Simulation summary

When interstitial tantalum in tetraboron carbide (Cm) is calculated with DD-RSH-CAM (remark: a lower state may be missing; spin-orbit coupling matters here, and is left out; less sure for a partly filled d or f shell; this method missed its lab check), the (3+/1+) level relative to the valence band maximum is 1.02 eV, the (3+/1+) level's depth below the conduction band minimum is 3.00 eV, the (1+/1−) level relative to the valence band maximum is 2.42 eV, the (1+/1−) level's depth below the conduction band minimum is 1.60 eV, the (1−/3−) level relative to the valence band maximum is 3.17 eV and the (1−/3−) level's depth below the conduction band minimum is 0.85 eV.
When a tantalum substitutional in diamond cubic elemental silicon (Fd3̄m) (net spin 0 μB at charge +1 and 1 μB at charge 0) is calculated with r2SCAN (remark: this method missed its lab check), the (1+/0) level relative to the valence band maximum is 0.15 eV and the (1+/0) level's depth below the conduction band minimum is 0.62 eV. When Si (Fd-3m) is measured, the defect level above the valence band is 0.58 eV (for Ta, donor) and the defect level below the conduction band is 0.43 eV (for Ta, donor).
We ran HSE06 on a carbon vacancy complexed with a gallium-for-silicon substitution in 4H-carborundum (on the hexagonal site of Si and the quasi-cubic site of C, net spin 1 μB at charge 0 and 0 μB at charge -1, in a metastable form at charge 0) and found that its (0/1−) level relative to the valence band maximum is 2.45 eV and its (0/1−) level's depth below the conduction band minimum is 0.69 eV.
When a bismuth-for-hafnium substitution in monoclinic hafnium(IV) oxide (P2₁/c) (in its lowest form at each charge) is calculated with HSE06 (remark: not checked against measurements), the (1+/1−) level relative to the valence band maximum is 2.03 eV, the pressure derivative of the (+1/-1) level position above the valence-band maximum is 29 meV/GPa and the pressure coefficient of the depth of the (+1/-1) charge transition level below the conduction band edge is -28 meV/GPa.
When a vacancy of W in free-standing monolayer WS2 (2H) under 2% biaxial compression is calculated with r2SCAN+rVV10 with spin–orbit coupling (remark: such values missed their lab check), the (1+/0) level relative to the valence band maximum is -0.34 eV, the (1+/0) level's depth below the conduction band minimum is 2.10 eV, the Fermi-level position of the +1/0 charge-state transition, with the vacuum level as zero is -5.99 eV, the (0/1−) level relative to the valence band maximum is 0.96 eV, the (0/1−) level's depth below the conduction band minimum is 0.80 eV and the Fermi-level position of the 0/-1 charge-state transition, with the vacuum level as zero is -4.69 eV.
When interstitial Mg in zinc-blende GaAs (F-43m) is calculated with r2SCAN with HSE06 band edges + a hydrogenic model with r2SCAN's band mass (remark: a lower state may be missing; spin-orbit coupling matters here, and is left out), the (2+/1+) level relative to the valence band maximum is 1.33 eV, the (2+/1+) level's depth below the conduction band minimum is 0.02 eV, the (1+/0) level relative to the valence band maximum is 1.35 eV and the (1+/0) level's depth below the conduction band minimum is 0.01 eV.
When interstitial chromium in β-trisilicon tetranitride (P6₃/m) is calculated with r2SCAN with HSE06 band edges (remark: a lower state may be missing; less sure for a partly filled d or f shell; a charge may not be stable; an unsure finite-size correction; the carriers may be the host's own; the host's gap may be too narrow), the (3+/2+) level relative to the valence band maximum is 0.06 eV and the (3+/2+) level's depth below the conduction band minimum is 5.70 eV.
When interstitial fluorine in sapphire (aluminum(III) oxide) is calculated with HSE06 (remark: a lower state may be missing; a charge may not be stable; the host's gap may be too narrow; this method missed its lab check), the (2+/1+) level relative to the valence band maximum is 0.90 eV and the (2+/1+) level's depth below the conduction band minimum is 7.21 eV.